[HSE06-D3(BJ)//r2SCAN+rVV10] mono-F-terminated Si(100)-(2×1) (one F bonded to each dimer atom), etch step (*Si)2(*SiF)Si• + CH3F(g) → (*Si)2(*SiF)SiF + CH3(g) (the dangling bond taking F from CH3F), simulation cell with a 1.18 nm² cross-section parallel to the surface (remark: this method missed its lab check on barriers; a higher saddle may lie on the way; a lower path may exist; a structure isn't fully relaxed; its electronic state is in doubt; semilocal DFT tends to lower or remove radicals' barriers): E(TS) − E(adsorbed state) = 0.83 eV, ETS − E_separated reactants = 0.45 eV, barrier for the reverse step, starting from the adsorbed products = 1.31 eV, maximum energy climb along the path through desorption, from any state to a later one = 0.83 eV
[RPBE//r2SCAN+rVV10] amorphous SiO2 with 1.4 free OH per nm², etch step (*O)2SiF2 + HF(g) → (*O)SiF3 + *OH (HF breaking the Si-O back bond, with a neighbouring group of the surface as the proton's relay; once the site has reacted with 1 HF), at the Si that starts bonded to F at 1.58, F at 1.58, O at 1.59 and O at 1.60 Å, whose 1.60 Å bond breaks, 1.45 nm² cell (remark: r2SCAN+rVV10 missed its lab check on barriers; one patch of a glass that a learned potential made; one site of one small amorphous model; other bonds change too; the surface is metastable, as it has a lower form): E_act (adsorbed reactants → TS) = 1.42 eV, energy of the transition state with respect to the infinitely separated reactants = 1.22 eV, overall Ea (max. rise from any state to a later state) = 1.51 eV